r2SCAN+rVV10 gives Bi4Ni2Mg (Cmcm) a Ni 3d PDOS at E_F (states/eV/Ni atom) of 0.46, a Bi 6s PDOS at E_F (states/eV/Bi atom) of 0.027 and a Bi 6p PDOS at E_F (states/eV/Bi atom) of 0.42. r²SCAN predicts that Pd2NdSi2 (I4/mmm) has a mean atomic volume of 17.7 Å^3/atom. r²SCAN predicts that FeScGe3 (Pbcm) has a Ge 4p electron count per atom (filled states) of 2.8 and a mean energy of the filled germanium 4p states measured from the Fermi level of -3.07 eV. r2SCAN with spin–orbit coupling gives FeFr3H6 (Fm-3m) a spin magnetisation of 0.06 T. r²SCAN predicts that Zn2PtNi (P4/mmm) has a Zn NQCC (absolute value) of 8.88 MHz and a highest zero-field quadrupole resonance frequency of the Zn nuclei of 2.50 MHz. r2SCAN+rVV10 gives C14H16MnN2O6 (P2_1/c) an effective electron mass at 3° to the a direction of 2.3 mₑ, an electron m* at 3° relative to the a–b plane normal of 17 mₑ and an effective electron mass in the b direction of 18 mₑ. r²SCAN predicts that Zr5HfP6 (C2/m) has a 450 nm reflectance of 40 %, a 550 nm reflectance of 36 %, a 633 nm reflectance of 39 % and a 650 nm reflectance of 42 %. r²SCAN predicts that Hf2MgSc3 (P4/mmm) has a mean atomic volume of 23.4 Å^3/atom. r²SCAN predicts that Ir3WTi4 (P4/mmm) has a main component V_zz of the EFG tensor at W of 25.8 ×10²¹ V/m² and a η of the EFG at W of 0.00. r²SCAN gives ScNi2In (P63/mmc) a Sc 3d PDOS at E_F (states/eV/Sc atom) of 0.55, a Ni 3d PDOS at E_F (states/eV/Ni atom) of 0.64, an In 5s PDOS at E_F (states/eV/In atom) of 0.028 and an In 5p PDOS at E_F (states/eV/In atom) of 0.53. r²SCAN gives YFe4Sb2 (P42/mnm) a formation energy of -0.19 eV atom⁻¹. r²SCAN predicts that YNaGe2O6 (C2/c) has an Y 4d electron count per atom (filled states) of 1.2, a normalized first moment of the occupied Y 4d projected density of states about the VBM of -2.23 eV, a Ge 4s electron count per atom (filled states) of 0.6, a normalized first moment of the occupied Ge 4s projected density of states about the VBM of -6.80 eV, a Ge 4p electron count per atom (filled states) of 1.0 and a normalized first moment of the occupied Ge 4p projected density of states about the VBM of -3.54 eV. r2SCAN+U predicts that Tutton salt Rb2Co(SO4)2·6H2O has a density of states effective mass for electrons of 22 mₑ, a N_C (300 K) of 2.6e+21 cm^-3, a CB1–CB2 separation within the CBM spin channel of 0.00 eV, a separation between E_c↑ and E_c↓ of 0.94 eV, a hole DOS effective mass of 15 mₑ and an effective valence band density of states (300 K) of 1.5e+21 cm^-3. r²SCAN gives RaF4 (R-3m) an average electron effective mass of 3.00 mₑ. r2SCAN+rVV10 predicts that the 237Np Mössbauer spectrum of Tl3Ca2NpSe6 (C2/m) has a δ_IS (Np, rel. to NpAl2) of -13 mm/s. r²SCAN gives Pt2InGa (Pmmn) a Ga NQCC (absolute value) of 17.5 MHz and a highest zero-field quadrupole resonance frequency of the Ga nuclei of 8.76 MHz.